With r2SCAN meta-GGA, we obtain for a nanosheet of ordered NbSe0.5Te1.5 (remark: doubtful: it includes the strain energy of another functional's geometry) a formation energy per atom of -0.62 eV atom⁻¹.
With DFT (PBEsol), we obtain for Pd3AgSn (R3m) a formation energy per atom of 0.02 eV atom⁻¹.
Calculations on PbZnTe2 (I4/mcm) with DFT-LDA (remark: doubtful: it includes the strain energy of another functional's geometry) yield a formation energy per atom of -0.25 eV atom⁻¹.
With DFT (PBEsol), we obtain for SrTaP2Cl (Ima2) a formation energy per atom of -0.96 eV atom⁻¹.
With r2SCAN meta-GGA, we obtain for BC2N (Pmm2) (remark: doubtful: it includes the strain energy of another functional's geometry) a formation energy per atom of -0.20 eV atom⁻¹.
With PET-OMat-S (machine-learned potential), we obtain for ordered PdGe0.5Si0.5 (Pmma) a formation energy per atom of -0.43 eV atom⁻¹.
With DFT (PBEsol), we obtain for Ti2HfCN2 (I4/mmm) a formation energy per atom of -1.58 eV atom⁻¹.
Calculations on NaBiSSe (R3m) with PET-OMAD-S+D3(BJ) (machine-learned potential) yield a formation energy per atom of -0.82 eV atom⁻¹.
Calculations on Ta3MoVC5 (R3m) with LAK (remark: doubtful: it includes the strain energy of another functional's geometry) yield a formation energy per atom of -0.45 eV atom⁻¹.
Calculations on ordered GaP0.25Sb0.75 (Pmm2) with DFT (PBEsol) yield a formation energy per atom of -0.16 eV atom⁻¹.
Calculations on GeSi5C6 (P3m1) with PET-OMat-S (machine-learned potential) yield a formation energy per atom of -0.15 eV atom⁻¹.
With DFT-LDA, we obtain for B6N5P (Cm) (remark: doubtful: it includes the strain energy of another functional's geometry) a formation energy per atom of -1.09 eV atom⁻¹.
With PET-OMAD-S (machine-learned potential), we obtain for In2PAs (Pm) (Pm order with 44% unlike pairs) a formation energy per atom of -0.20 eV atom⁻¹.
Calculations on Li4CoF7 (F-43m) with r2SCAN meta-GGA (remark: doubtful: it includes the strain energy of another functional's geometry) yield a formation energy per atom of -2.73 eV atom⁻¹.
Calculations on PbFe2HfO6 (R32) with r2SCAN meta-GGA yield a formation energy per atom of -1.98 eV atom⁻¹.
Calculations on SiGe (P63/mmc) with DFT (PBE) yield a formation energy per atom of 0.38 eV atom⁻¹.
With vdW-DF-cx, we obtain for CuAlO2 (P4/mmm) a formation energy per atom of -1.43 eV atom⁻¹.
Calculations on CdHg3SeTe3 (P4/mmm) with DFT (PBEsol) yield a formation energy per atom of -0.11 eV atom⁻¹.
With optB86b-vdW, we obtain for Ge2BiGaTe5 (P3m1) (P3m1-ordered, unlike-pair fraction 10%) (remark: doubtful: it includes the strain energy of another functional's geometry) a formation energy per atom of -0.13 eV atom⁻¹.
Calculations on ordered NiGe0.125Si0.875 (Cm) with DFT (PBEsol) yield a formation energy per atom of -0.56 eV atom⁻¹.
Calculations on Ti3GeS4O (P-6m2) with DFT (PBEsol) (remark: doubtful: it includes the strain energy of another functional's geometry) yield a formation energy per atom of -1.01 eV atom⁻¹.
Calculations on Cd4Mn2S3Se3 (P3m1) with DFT (PBEsol) yield a formation energy per atom of -0.48 eV atom⁻¹.
Calculations on SnCdO2 (P4/nmm) with r2SCAN+D3(BJ) (remark: doubtful: it includes the strain energy of another functional's geometry) yield a formation energy per atom of -1.17 eV atom⁻¹.
With DFT (PBEsol), we obtain for PdNiSi2 (Pmm2) a formation energy per atom of -0.54 eV atom⁻¹.
Calculations on emplectite CuBiS2 with MACE-MPA-0 (machine-learned potential) yield a formation energy per atom of -0.29 eV atom⁻¹. In the lab, it shows a formation enthalpy of -138.2 kJ/mol (298 K, EMF).
Calculations on TaNb2P3 (C2) with DFT (PBE) (remark: doubtful: it includes the strain energy of another functional's geometry) yield a formation energy per atom of -1.00 eV atom⁻¹.
Calculations on Hf3Zr4Sn (Pmm2) with DFT (PBE) yield a formation energy per atom of -0.11 eV atom⁻¹.
With DFT (PBEsol), we obtain for TaW (Amm2) (remark: doubtful: it includes the strain energy of another functional's geometry) a formation energy per atom of -0.06 eV atom⁻¹.
Calculations on NiN6H12O4 (C2/m) with r2SCAN+rVV10 yield a formation energy per atom of -0.48 eV atom⁻¹.
With r2SCAN meta-GGA, we obtain for Fe2OSe (I-4m2) (remark: not the ground state; doubtful: it includes the strain energy of another functional's geometry) a formation energy per atom of -0.43 eV atom⁻¹.
Calculations on MnFe2Pd (P-6m2) with DFT (PBE) (remark: doubtful) yield a formation energy per atom of 0.12 eV atom⁻¹.
Calculations on In7P3Sb4 (R3m) with DFT (PBEsol) yield a formation energy per atom of -0.07 eV atom⁻¹.